Computed values

bare monoclinic HfO2(-111), surface Hf atom (bonded to 7 O, and to O of the adsorbate; 1.5 Å below the adsorbate-free surface's top heavy atom) beside reacted H2O2 (split into HO2 (on Hf) and H (on O)), coverage 0.76 per nm²; PBEsol ΔSCF on r2SCAN+rVV10 geometries (remark: its lab check passed, but had no case like this; its calibration, in a metal, may not carry over; other products may be lower; less sure for a transition metal in a compound); Hf 4f7/2 core-level binding energy (CLBE, from the surface's pre-adsorption vacuum level, aligned to one measured peak): 21.39 eV